{"compound": "LiBiMgO4", "space_group": "Imma", "method": "HSE06", "calculated band gap [eV]": 2.30}
{"compound": "K2In7Bi", "space_group": "P-4m2", "method": "HSE06 with spin-orbit coupling", "narrowing of HSE06's band gap by spin-orbit coupling [eV]": 0.00}
{"compound": "monoclinic TaNi2Se2S", "space_group": "P2_1/m", "method": "r²SCAN+rVV10", "exfoliation energy without the dispersion term [meV/Å²]": 5}
{"compound": "cubic Fe-In compound Fe3In", "space_group": "Pm-3m", "method": "r²SCAN", "density [g/cm³]": 8.43, "energy above competing phases [meV/atom]": 143, "cohesive energy [eV/atom]": 3.96, "states at Fermi level [per eV per atom]": 0.55}